DFT results

Sr2ZrTiO6 (P4/mmm) (at 10 GPa) was studied in DFT-LDA, where its calculated E<sub>g</sub> (direct) equals 2.538 eV.
Measurements on BaS (Fm-3m) find a smallest direct gap of 3.94 eV (NaCl structure, 2 K, at X). rock-salt BaS was studied in r2SCAN meta-GGA, where its calculated E<sub>g</sub> (direct) equals 2.693 eV.